| Compound | Symmetry | Case | Theory | Remark | Result |
|---|---|---|---|---|---|
| zinc-blende gallium phosphide | #216 | Na atom occupying a Ga lattice site, net charge -2 e | r2SCAN | - | displacement of Na from the lattice site 0.00 Å |
| fourth transition state in the aqueous cleavage of the Si-O bond of Si(NHSiH3)(OSiH3)(OH)-OSiH3 (a cluster model of silicon oxynitride) by water | - | 3 further explicit waters, in pure water, associative path; at this point: Si-O breaks | ωB97M-V/SMD//B3LYP-D4 | - | Si-O Wiberg bond order (bond to the leaving group) 0.20; intrinsic atomic orbital charge on the central Si 1.85 e; intrinsic atomic orbital charge on the leaving O -0.87 e |
| aqueous [W(OH)3(H2O)3]⁺ | - | octahedral, triplet | B3LYP-D4/C-PCM with 12 explicit outer waters | - | mean bond length from W to hydroxide 1.975 Å; mean bond length from W to water 2.185 Å; mean number of hydrogen bonds donated to the outer waters 9; mean number of hydrogen bonds accepted from the outer waters 5 |
| gaseous BiF2⁻ | - | triplet, anion of: bismuth difluoride | r2SCAN-D4//ωB97X-D3(BJ) | a ground state's spin is unsure | electronic energy of the singlet relative to the triplet 0.14 eV |
| h-boron nitride | - | C atom occupying a N lattice site | DD-RSH-CAM | this method missed its lab check on levels | emission width at 300 K (electron capture at charge 0) 0.66 eV |
| oxygen vacancy (V_O) in amorphous InGaZnO4 quenched at 270 K/ps | - | site-averaged | HSE06 | a learned potential made the glass; not checked against measurements | lowest single-hop barrier (charge +2, the vacancy moves) 0.68 eV |
| SiMe3(NEt2) adsorbed on amorphous Si2N2O with 1.7 NH2, 3.4 OH and 3.4 NH per nm² | - | molecular adsorbate, areal density 0.85 nm⁻² | HSE06-D3//r2SCAN+rVV10 | not checked against measurements; one small patch, and a learned potential made the glass; the surface is metastable, as it has a lower form | adsorption energy (negative if bound) -0.89 eV |
| bare, unpassivated (110) RuAl | - | C atom (bonded to H and 2 C, and to Ru of the surface; one of 4 alike) of intact adsorbed benzotriazole, coverage 1.00 × 10¹⁴ cm⁻² | r2SCAN on r2SCAN+rVV10 geometries | - | Bader charge of C (ground state) -0.13 e; Bader charge of C (with the core hole, counting its charge) -1.19 e; adsorbate's gain of Bader electrons with the core hole (which overstates the charge transfer) 0.82; range of the initial-state C 1s shifts over the like atoms (highest less lowest) 0.24 eV |
| bare Cu(111) | - | reaction Mo(cht)(CO)3 → Mo(cht)(CO)2* + CO* (Mo(cht)(CO)3 = tricarbonyl(cycloheptatriene)molybdenum), 0.88 nm² cell, gas at 10 Pa | transition-state theory on rev-vdW-DF2//r2SCAN+rVV10 | this method missed its lab check on sticking probabilities; a higher saddle may lie on the way; the adsorbed molecule has a nearly broken bond | log10 of the rate constant of the reaction from the adsorbed state in s⁻¹ (250 °C) 8.9 |
| isolated neutral W–Ir atom pair | - | lowest electronic state found, head-on collision, vs. center-of-mass energy | scalar-relativistic Hartree-Fock | not checked against measurements; lacks spin-orbit coupling, which matters here | distance of closest approach (at 3 eV) 1.935 Å; distance of closest approach (at 10 eV) 1.672 Å; distance of closest approach (at 30 eV) 1.457 Å; distance of closest approach (at 100 eV) 1.215 Å |
| gas-phase silylation reaction MoOCl3 + SiHCl3 → MoO(SiCl3)Cl2 + HCl | - | - | ωB97X-D3(BJ) | - | activation entropy at 298 K and 1 bar (from separated reactants, doublet path) -180.5 J/(mol K); zero-point contribution to the activation enthalpy (from separated reactants, doublet path) -5.7 kJ/mol |
| wurtzite Al0.67Sc0.33N with As on 2.08% of the anion sites | - | stress-free, one quasi-random Al32Sc16N47As cell | PBEsol | - | static permittivity perpendicular to c (at fixed strain) 10.34; static permittivity along c (at fixed strain) 14.49 |
| reaction Cu(P(CH3)3)(acac)* → Cu(P(CH3)3)* + acac* on Al-terminated θ-CuAl2(001) | - | acac: acetylacetonate | harmonic transition-state theory on optB88-vdW//rev-vdW-DF2 | the same calculation in rev-vdW-DF2 missed its lab check on barriers; the barrier may be too low, as DFT didn't follow the whole path | log10 of the reaction probability per collision from the gas (300 °C) 0.0 |
| the reaction CH2CHCHCHO* + O* → CH2CHCHCO* + OH* on Ru(0001) | - | - | r2SCAN+rVV10//rev-vdW-DF2 | not checked against measurements | reaction energy (each species adsorbed separately) 0.45 eV |
| gas-phase dissociative ionization e⁻ + BuPO3H2 → CH3CHCH2CH2P(O)(OH)2 + H⁺ + 2 e⁻ | - | parent molecule: butylphosphonic acid | PBE0-D3(BJ)//ωB97X-D3(BJ) | not checked against measurements | thermochemical threshold energy at 0 K 17.64 eV |
| the aqueous cleavage of the Si-N bond of SiF3-NHSiH3 (a cluster model of silicon nitride) by water (helped by H2PO4⁻) | - | 3 further explicit waters, etchant at 1 mol/L, associative path | PBE0-D3(BJ)/SMD//B3LYP-D4 | this method missed its lab check; in ωB97M-V/SMD it lies below a neighboring minimum, so is no barrier from that side | Gibbs energy of the fourth transition state relative to the separated reactants (H transfer, 25 °C) -33.7 kJ/mol; Gibbs energy of the seventh transition state relative to the separated reactants (H transfer, 25 °C) -29.6 kJ/mol |
| freestanding corundum-type Al2O3 (α phase, R-3c) nanosheet with (01-12) faces and a thickness of 8 cation layers | - | bare slab, lateral cell dimensions optimized, areas based on the original cut, indices in the 4.8 × 4.8 × 13.0 Å basis | r2SCAN+rVV10 | this method missed its lab check | change from the bulk in the spacing between cation layers 1 and 2 (counted from the surface, mean of both faces) -9.4 %; change from the bulk in the spacing between cation layers 2 and 3 (counted from the surface, mean of both faces) 2.8 %; change from the bulk in the spacing between cation layers 3 and 4 (counted from the surface, mean of both faces) -0.5 %; change from the bulk in the spacing between cation layers 4 and 5 (counted from the surface, mean of both faces) 0.1 % |
| low quartz (silica) | - | S atom occupying an O lattice site neighboring a C atom occupying a Si lattice site, charge 0, C1 symmetry, local vibrational mode: the highest of 3, in a phonon gap | HSE06 at r2SCAN's lattice | its lab check passed, but had no case like this | harmonic wavenumber 1046 cm-1 |
| La-doped tetragonal (P42/nmc) Hf0.5Zr0.5O2 with La on 6.25% of cation sites and compensating vacancies on 1.56% of O sites | - | in-plane lattice fixed to the polar phase's (001) plane at -1% biaxial strain, most stable orientation of this phase, one Hf15Zr15La2O63 special quasirandom structure | LDA | the same calculation in r2SCAN+rVV10 missed its lab check | energy relative to the polar Pca21 film 9.1 meV per formula unit |
| a-TiO2 with a surface OH coverage of 4.1 per nm² | - | reaction [C2H5O]* + Ru(tmm)(CO)3 → [C2H5O]Ru(tmm)(CO)2* + CO (Ru(tmm)(CO)3 = tricarbonyl(trimethylenemethane)ruthenium) at a full inhibitor layer of ethanol (bound by EtOH + OH* → C2H5O* + H2O; 4.1 per nm²), 10 Pa gas pressure, 1.46 nm² cell | transition-state theory on optB88-vdW//r2SCAN+rVV10 | not checked against measurements; an unconfirmed saddle; one patch of a glass that a learned potential made; the separated products may be too high; with estimated vibrations | log10 of the net rate per site in s⁻¹, ignoring competing reactions (150 °C) -10.6; log10 of the net rate per site in s⁻¹, ignoring competing reactions (250 °C) -8.7; log10 of the net rate per site in s⁻¹, ignoring competing reactions (350 °C) -7.5 |
| cassiterite (tin dioxide) | - | As atom occupying a Sn lattice site, charge +1, atom: Sn with 6 O at 2.03 to 2.13 Å, 3.2 Å from the defect | PBEsol ΔSCF on r2SCAN geometries | such values missed their lab check, which had only other elements | core-level Sn 3d binding-energy shift (relative to the perfect crystal) 0.51 eV |
| HfO2(-111) (monoclinic, hydroxylated, 2.3 terminal OH nm⁻² + 2.3 bridging OH nm⁻²) | - | C atom (in C3H8HfN; bonded to 3 H and C) of the adsorbed product of the step O-H* + (O)2Hf(NEtMe)2* → (O)3Hf(NEtMe)* + HNEtMe (earlier: Hf(NEtMe)4 binds at O-H and loses NEtMe as HNEtMe, then the grafted group loses NEtMe as HNEtMe to another O-H), coverage 0.76 × 10¹⁴ cm⁻² | r2SCAN+rVV10 | the product may have lower forms | shortest bond length C-H 1.09 Å; longest bond length C-H 1.10 Å; bond length C-C 1.52 Å; height above the adsorbate-free surface's top heavy atom 2.0 Å |
| reaction SiH2(OH)-SiH2SiH3 + HF (Si-Si cleavage, aqueous, Si cluster model) | - | 1 M etchant, 3 more waters treated explicitly, associative channel | PBE0-D3(BJ)/SMD//B3LYP-D4 | this method missed its lab check; in ωB97M-V/SMD it lies below a neighboring minimum, so is no barrier from that side | Gibbs energy of the third transition state relative to the separated reactants (H transfer, 25 °C) 56.2 kJ/mol |
| amorphous InGaZnO_x (In/Ga/Zn molar ratio 10/1/1) | - | In atom (bonded to 6 O at 2.12 to 2.44 Å), defect-free quenched configuration #2 | r2SCAN | such values missed their lab check, which had only other elements; a learned potential made the glass | quadrupole coupling C_Q of ¹¹⁵In 169 MHz; field-gradient asymmetry η 0.58 |